First-principles data

crystal, symmetry, system, method, remark, result
HZO, "Pc, no. 7", "F-for-O substitution (F(O)), chemically ordered alloy, most stable configuration at every charge state", HSE06, not checked against measurements, "change in formation energy at a hydrostatic volume change of -1.5% (charge +1, Fermi level at the valence band top) 12 meV; change in formation energy at a hydrostatic volume change of +1.5% (charge +1, Fermi level at the valence band top) -17 meV; change in formation energy at -2% biaxial strain in the (001) plane (charge +1, Fermi level at the valence band top) 24 meV; change in formation energy at +2% biaxial strain in the (001) plane (charge +1, Fermi level at the valence band top) -38 meV; change in formation energy at -1% strain under uniaxial stress along [100] (charge +1, Fermi level at the valence band top) 26 meV; change in formation energy at +1% strain under uniaxial stress along [100] (charge +1, Fermi level at the valence band top) -25 meV"
3C-gallium phosphide, -, "H at an interstitial site (Hᵢ), lowest-energy configuration for each charge state", HSE06, not checked against measurements, "change in formation energy at a hydrostatic volume change of -1.5% (charge +1, Fermi level at the valence band top) 98 meV; change in formation energy at a hydrostatic volume change of +1.5% (charge +1, Fermi level at the valence band top) -95 meV; change in formation energy at +2% biaxial strain in the (001) plane in the most favourable orientation (charge +1, Fermi level at the valence band top) -22 meV; change in formation energy at -1% strain under uniaxial stress along [110] in the most favourable orientation (charge +1, Fermi level at the valence band top) 80 meV; change in formation energy at +1% strain under uniaxial stress along [110] in the most favourable orientation (charge +1, Fermi level at the valence band top) -22 meV"
monoclinic gallium oxide, -, "Cr-for-Ga substitution (Cr(Ga)), lowest-energy configuration for each charge state", HSE06, the supercell may bias an open shell's anisotropy; not checked against measurements, "change in formation energy at a hydrostatic volume change of -1.5% (charge +1, Fermi level at the valence band top) -40 meV; change in formation energy at a hydrostatic volume change of +1.5% (charge +1, Fermi level at the valence band top) 39 meV; change in formation energy at -2% biaxial strain in the (001) plane (charge +1, Fermi level at the valence band top) -99 meV; change in formation energy at +2% biaxial strain in the (001) plane (charge +1, Fermi level at the valence band top) 185 meV; change in formation energy at -1% strain under uniaxial stress along [100] (charge +1, Fermi level at the valence band top) -21 meV; change in formation energy at +1% strain under uniaxial stress along [100] (charge +1, Fermi level at the valence band top) 23 meV"
monoclinic hafnium oxide, -, "Ru-for-Hf substitution (Ru(Hf)), lowest-energy configuration for each charge state", HSE06, the supercell may bias an open shell's anisotropy; not checked against measurements, change in formation energy at a hydrostatic volume change of -1.5% (charge 0) -44 meV; change in formation energy at a hydrostatic volume change of +1.5% (charge 0) 51 meV; change in formation energy at -2% biaxial strain in the (001) plane (charge 0) -234 meV; change in formation energy at +2% biaxial strain in the (001) plane (charge 0) 188 meV; change in formation energy at -1% strain under uniaxial stress along [100] (charge 0) -13 meV; change in formation energy at +1% strain under uniaxial stress along [100] (charge 0) 13 meV
α-alumina, -, "O–O complex (Oᵢ–Oᵢ), lowest-energy configuration for each charge state", HSE06, the supercell may bias an open shell's anisotropy; not checked against measurements, "change in formation energy at a hydrostatic volume change of -1.5% (charge +1, Fermi level at the valence band top) 493 meV; change in formation energy at a hydrostatic volume change of +1.5% (charge +1, Fermi level at the valence band top) -484 meV; change in formation energy at +2% biaxial strain in the (001) plane (charge +1, Fermi level at the valence band top) -948 meV; change in formation energy at -1% strain under uniaxial stress along [100] in the most favourable orientation (charge +1, Fermi level at the valence band top) 141 meV; change in formation energy at +1% strain under uniaxial stress along [100] in the most favourable orientation (charge +1, Fermi level at the valence band top) -238 meV"
α-quartz silica, -, "F-for-O substitution (F(O)), lowest-energy configuration for each charge state", HSE06, not checked against measurements, "change in formation energy at a hydrostatic volume change of -1.5% (charge -1, Fermi level at the valence band top) -3 meV; change in formation energy at a hydrostatic volume change of +1.5% (charge -1, Fermi level at the valence band top) 5 meV; change in formation energy at -2% biaxial strain in the (001) plane (charge -1, Fermi level at the valence band top) 20 meV; change in formation energy at +2% biaxial strain in the (001) plane (charge -1, Fermi level at the valence band top) -2 meV; change in formation energy at -1% strain under uniaxial stress along [100] in the most favourable orientation (charge -1, Fermi level at the valence band top) -6 meV; change in formation energy at +1% strain under uniaxial stress along [100] in the most favourable orientation (charge -1, Fermi level at the valence band top) -26 meV"
3C-silicon carbide, -, "Zn-for-Si substitution (Zn(Si)), lowest-energy configuration for each charge state", HSE06, not checked against measurements, change in formation energy at a hydrostatic volume change of -1.5% (charge 0) 112 meV; change in formation energy at a hydrostatic volume change of +1.5% (charge 0) -112 meV; change in formation energy at -2% biaxial strain in the (001) plane in the most favourable orientation (charge 0) 83 meV; change in formation energy at +2% biaxial strain in the (001) plane in the most favourable orientation (charge 0) -300 meV; change in formation energy at -1% strain under uniaxial stress along [110] in the most favourable orientation (charge 0) 20 meV
rutile tin dioxide, -, "In–vacancy complex (In(Sn)–Va(O)), lowest-energy configuration for each charge state", HSE06, not checked against measurements, "change in formation energy at a hydrostatic volume change of -1.5% (charge +1, Fermi level at the valence band top) 75 meV; change in formation energy at a hydrostatic volume change of +1.5% (charge +1, Fermi level at the valence band top) -85 meV; change in formation energy at -2% biaxial strain in the (001) plane (charge +1, Fermi level at the valence band top) 34 meV; change in formation energy at +2% biaxial strain in the (001) plane (charge +1, Fermi level at the valence band top) -107 meV; change in formation energy at -1% strain under uniaxial stress along [100] (charge +1, Fermi level at the valence band top) 0 meV; change in formation energy at +1% strain under uniaxial stress along [100] (charge +1, Fermi level at the valence band top) -11 meV"
wurtzite gallium nitride, -, "Pd-for-Ga substitution (Pd(Ga)), lowest-energy configuration for each charge state", HSE06, not checked against measurements, "change in formation energy at a hydrostatic volume change of -1.5% (charge +1, Fermi level at the valence band top) 88 meV; change in formation energy at a hydrostatic volume change of +1.5% (charge +1, Fermi level at the valence band top) -85 meV; change in formation energy at -2% biaxial strain in the (001) plane (charge +1, Fermi level at the valence band top) 370 meV; change in formation energy at +2% biaxial strain in the (001) plane (charge +1, Fermi level at the valence band top) -239 meV; change in formation energy at -1% strain under uniaxial stress along [100] in the most favourable orientation (charge +1, Fermi level at the valence band top) 97 meV; change in formation energy at +1% strain under uniaxial stress along [100] in the most favourable orientation (charge +1, Fermi level at the valence band top) -30 meV"
bromellite (beryllium oxide), -, "vacancy–vacancy complex (Va(Be)–Va(O)), lowest-energy configuration for each charge state", HSE06, not checked against measurements, change in formation energy at a hydrostatic volume change of -1.5% (charge 0) 106 meV; change in formation energy at a hydrostatic volume change of +1.5% (charge 0) -115 meV; change in formation energy at -2% biaxial strain in the (001) plane (charge 0) 190 meV; change in formation energy at +2% biaxial strain in the (001) plane (charge 0) -306 meV; change in formation energy at -1% strain under uniaxial stress along [100] in the most favourable orientation (charge 0) 29 meV; change in formation energy at +1% strain under uniaxial stress along [100] in the most favourable orientation (charge 0) -77 meV
tantalum, "Im3̄m, no. 229", Ge on a lattice site (Ge(Ta)), PBEsol, this method missed its lab check, change in formation energy at a hydrostatic volume change of -1.5% -55 meV; change in formation energy at a hydrostatic volume change of +1.5% 50 meV; change in formation energy at -2% biaxial strain in the (110) plane -111 meV; change in formation energy at +2% biaxial strain in the (110) plane 30 meV; change in formation energy at -1% strain under uniaxial stress along [100] -15 meV; change in formation energy at +1% strain under uniaxial stress along [100] 3 meV
B1 magnesium oxide, -, "vacant Mg site (Va(Mg)), lowest-energy configuration for each charge state", HSE06, the supercell may bias an open shell's anisotropy; not checked against measurements, change in formation energy at a hydrostatic volume change of -1.5% (charge 0) 33 meV; change in formation energy at a hydrostatic volume change of +1.5% (charge 0) -40 meV; change in formation energy at -2% biaxial strain in the (001) plane in the most favourable orientation (charge 0) -7 meV; change in formation energy at +2% biaxial strain in the (001) plane in the most favourable orientation (charge 0) -148 meV; change in formation energy at -1% strain under uniaxial stress along [110] in the most favourable orientation (charge 0) -4 meV; change in formation energy at +1% strain under uniaxial stress along [110] in the most favourable orientation (charge 0) -36 meV
β-silicon nitride, "P6₃/m, no. 176", "Pb-for-Si substitution (Pb(Si)), lowest-energy configuration for each charge state", HSE06, not checked against measurements, change in formation energy at a hydrostatic volume change of -1.5% (charge 0) 353 meV; change in formation energy at a hydrostatic volume change of +1.5% (charge 0) -346 meV; change in formation energy at -2% biaxial strain in the (001) plane (charge 0) 690 meV; change in formation energy at +2% biaxial strain in the (001) plane (charge 0) -690 meV; change in formation energy at -1% strain under uniaxial stress along [100] in the most favourable orientation (charge 0) 67 meV; change in formation energy at +1% strain under uniaxial stress along [100] in the most favourable orientation (charge 0) -124 meV
diamond cubic silicon, "Fd3̄m, no. 227", "F at an interstitial site (Fᵢ), lowest-energy configuration for each charge state", HSE06, -, "change in formation energy at a hydrostatic volume change of -1.5% (charge +1, Fermi level at the valence band top) 128 meV; change in formation energy at a hydrostatic volume change of +1.5% (charge +1, Fermi level at the valence band top) -124 meV; change in formation energy at -2% biaxial strain in the (001) plane in the most favourable orientation (charge +1, Fermi level at the valence band top) 306 meV; change in formation energy at +2% biaxial strain in the (001) plane in the most favourable orientation (charge +1, Fermi level at the valence band top) -42 meV; change in formation energy at -1% strain under uniaxial stress along [110] in the most favourable orientation (charge +1, Fermi level at the valence band top) 78 meV; change in formation energy at +1% strain under uniaxial stress along [110] in the most favourable orientation (charge +1, Fermi level at the valence band top) -54 meV"
cubic diamond (carbon), -, "Al–B complex (Al(C)–B(C)), lowest-energy configuration for each charge state", HSE06, -, "change in formation energy at a hydrostatic volume change of -1.5% (charge -1, Fermi level at the valence band top) 506 meV; change in formation energy at a hydrostatic volume change of +1.5% (charge -1, Fermi level at the valence band top) -499 meV; change in formation energy at -2% biaxial strain in the (001) plane in the most favourable orientation (charge -1, Fermi level at the valence band top) 1018 meV; change in formation energy at +2% biaxial strain in the (001) plane in the most favourable orientation (charge -1, Fermi level at the valence band top) -1444 meV; change in formation energy at -1% strain under uniaxial stress along [110] in the most favourable orientation (charge -1, Fermi level at the valence band top) 192 meV; change in formation energy at +1% strain under uniaxial stress along [110] in the most favourable orientation (charge -1, Fermi level at the valence band top) -396 meV"
fcc nickel, -, Be on a lattice site (Be(Ni)), RPBE, this method missed its lab check, change in formation energy at a hydrostatic volume change of -1.5% -57 meV; change in formation energy at a hydrostatic volume change of +1.5% 53 meV; change in formation energy at -2% biaxial strain in the (111) plane -119 meV; change in formation energy at +2% biaxial strain in the (111) plane 91 meV; change in formation energy at -1% strain under uniaxial stress along [100] -12 meV; change in formation energy at +1% strain under uniaxial stress along [100] 9 meV